[r²SCAN+rVV10] Ca3Pd4Bi8 (space group Pbam), cadmium in an interstitial position (remark: with one Pd atom pushed out of its site, with the framework broken): E_bind (single Cd interstitial) = -0.83 eV
[r2SCAN] SrMg5Ge2 (space group Immm), cadmium in an interstitial position: E_bind (single Cd interstitial) = -1.51 eV, ΔV_rel(Cd_i) = 26.1 Å3, total magnetic moment of the cell with one extra Cd atom relative to the pristine cell = 0.00 μB
[r²SCAN+rVV10] MgHgSeS (space group R3m), cadmium in an interstitial position (remark: with one Hg atom pushed out of its site, with the framework broken): E_bind (single Cd interstitial) = -1.01 eV
[r2SCAN] tetragonal gadolinium molybdate, cadmium in an interstitial position: E_bind (single Cd interstitial) = -1.00 eV, ΔV_rel(Cd_i) = -3.7 Å3, total magnetic moment of the cell with one extra Cd atom relative to the pristine cell = 0.00 μB